Simulation summary

compound, space group, case, method, remark, result
amorphous indium gallium zinc oxide with an atomic ratio of In:Ga:Zn = 3:1:2, -, "Ga atom (bonded to 4 O; 3.09 Å from the defect) at an O vacancy (charge +2; the missing O was bonded to 1 In, 1 Ga and 2 Zn; nearest metals Zn at 2.6 Å, Zn at 2.9 Å, Ga at 3.1 Å, In at 3.1 Å and In at 3.4 Å)", LAK on r²SCAN geometries, "such values missed their lab check; a learned potential made the glass; includes a lasting rearrangement of the glass; the sign means little, as η is near 1", ⁷¹Ga quadrupolar coupling constant C_Q 11.3 MHz
"HfO2 (polar orthorhombic, No. 29) doped with Gd and Nb on 3.12% and 3.12% of the cation sites respectively", -, "stress-free, one quasi-random Hf30GdNbO64 cell", DFT (PBEsol), not checked against measurements, orientationally averaged ε∞ 5.19
W substituting for Mo in free-standing monolayer 2H-MoS2, -, -, dielectric-dependent range-separated hybrid r²SCAN, -, q at EF = E_VBM + Eg/2 0.00 e; sole stable charge state 0.00 e
"(Mg + W)-doped rutile TiO2 (8-f.u. cell, Ti sites substituted with 1 Mg and 1 W)", -, "lowest arrangement found, stress-free, space group P1, the ideal rutile cell's axes a ≤ b, single domain at 0 K and fixed strain", r²SCAN+rVV10 with PBEsol's Born charges and ε∞, "this method missed its lab check; the cell is polar, so this may be a frozen ferroelectric's response; undoped rutile TiO2 comes out much too soft", minimum principal static relative permittivity 76.6; intermediate principal static dielectric constant 89.5; largest principal zero-frequency dielectric constant 103
OH adsorption on Ru/Si-terminated CsCl-type RuSi(110), -, -, RPBE//rev-vdW-DF2, the same calculation in rev-vdW-DF2 missed its lab check, "E_f (vs. H2O(g), H2(g)) -0.14 eV"
amorphous SiO2 film surface with an areal OH density of 4.1/nm², -, "reaction O-H* + AlMe3 → O-AlMe2* + CH4 (AlMe3 = trimethylaluminium) at a full inhibitor layer of (dimethylamino)trimethylsilane (bound by SiMe3(NMe2) + H* → SiC3H9* + C2H7N; 2.8 per nm²), less one molecule per cell,, 1.45 nm² cell, gas at 10 Pa", transition-state theory on r²SCAN+rVV10, not checked against measurements; one patch of a glass that a learned potential made; the slab has a lower form; with estimated vibrations, "log₁₀ of the net reaction rate per surface site (s⁻¹) at 150 °C, side reactions ignored 1.9; log₁₀ of the net reaction rate per surface site (s⁻¹) at 250 °C, side reactions ignored 1.1; log₁₀ of the net reaction rate per surface site (s⁻¹) at 350 °C, side reactions ignored 0.7"
hydrogen interstitial (H_i) in a-In-Ga-Zn-O with In:Ga:Zn = 1:2:1, -, "mean over sites, Fermi level at the conduction band minimum, against ½H2", r2SCAN meta-GGA, "a learned potential made the glass; not checked against measurements; some of its traps are shallow in r2SCAN, and may ionise in a larger cell", defect formation energy E^f[X^q] for q = -1 0.72 eV
cubic Pt, "Fm-3m, No. 225", "C interstitial, most stable site, C next to 4 Pt, C taken from CH4 with release of H2", RPBE on rescaled r²SCAN geometries, "the same calculation in r2SCAN missed its lab check on heats of solution; run without spin, though r2SCAN would give the crystal moments", dissolution energy neglecting zero-point vibrations 2.95 eV; E_sol incl. r2SCAN ZPE 2.43 eV
the aqueous oxidation of the Ga-As bond of Ga(OH)2(H2O)-AsH2 (a cluster model of GaAs) by H2O2, -, "3 further explicit waters, etchant at 1 mol/L, multistep oxidation", ωB97M-V/C-PCM//B3LYP-D4, "this method missed its lab check; B3LYP-D4 and ωB97M-V disagree, so the saddle may be misplaced; probably too high, as this functional overestimates saddles with a long O-O bond; the metal has fewer neighbors than in many solids, so may react far more easily than its film; the metal may hold too few waters; ωB97M-V's barriers on metals are below measured ones", largest free energy barrier at 25 °C measured from the reactants or any preceding minimum 125.8 kJ/mol; log10(k_Eyring/s⁻¹) per bond at 25 °C with 1 mol/L etchant -9.3
Ir(CH2CCH2)/Ir(211), -, -, optB88-vdW//rev-vdW-DF2, the same calculation in rev-vdW-DF2 missed its lab check, "E_f [reference phases: Ir(s), CH4(g), H2(g)] 2.15 eV"
gas-phase dissociation PMe2(OtBu) → PMe2 + OtBu, -, -, PBE0-D3(BJ)//ωB97X-D3(BJ), not checked against measurements, dissociation energy at 0 K 3.46 eV
rhombohedral perovskite LaAlO3, -, "O vacancy, in its lowest form at each charge", DD-r²SCAN, "rough, as the host's stress is far from linear; the supercell may bias an open shell's anisotropy; not checked against measurements", "sensitivity of the defect formation energy to biaxial tensile strain in the (001) plane, charge state +1, electron chemical potential at the VBM 26 meV/%; strain sensitivity of the defect formation energy under [100] uniaxial tensile stress, signed minimum over orientations (q = +1, Fermi level at VBM) -25 meV/%; upper limit over orientations of the formation energy vs. tensile strain slope, uniaxial stress along [100], charge +1, Fermi energy at the valence band edge 22 meV/%"